First-principles data

bare (111) face of Pt, one impact of a neutral 14.3 eV Xe atom, incident at 45° from the normal, on a line that passes 1.09 Å from Pt at the top and 1.00 Å from Pt at the top, slab at 0 K, depths below the host's highest atom, negative above it | r2SCAN molecular dynamics (remark: one trajectory, not a mean) | substrate kinetic energy E_k at 1.3 fs 0.00 eV | substrate kinetic energy E_k at 16.5 fs 0.00 eV | substrate kinetic energy E_k at 30.6 fs 0.00 eV | substrate kinetic energy E_k at 44.8 fs 0.00 eV | substrate kinetic energy E_k at 59 fs 0.01 eV | substrate kinetic energy E_k at 73.7 fs 0.09 eV
bare (100) face of W, one impact of a neutral 15 eV He atom, incident along the normal, on a line that passes 1.46 Å from W at the top and 1.59 Å from W at the top, slab at 0 K, depths below the host's highest atom, negative above it | r2SCAN molecular dynamics (remark: one trajectory, not a mean) | substrate kinetic energy E_k at 0.5 fs 0.00 eV | substrate kinetic energy E_k at 2.9 fs 0.00 eV | substrate kinetic energy E_k at 5.4 fs 0.00 eV | substrate kinetic energy E_k at 7.9 fs 0.00 eV | substrate kinetic energy E_k at 10.5 fs 0.01 eV | substrate kinetic energy E_k at 13.6 fs 0.07 eV